Q: What does GGA-PBEsol give for Hf₂TiZrO₈ (space group Amm2) (remark: doubtful: the cell and its end members may not have kept one structure)?
A: The energy of mixing from Hf3ZrO8 and Ti3ZrO8 in the Amm2 structure is 25.70 meV/atom.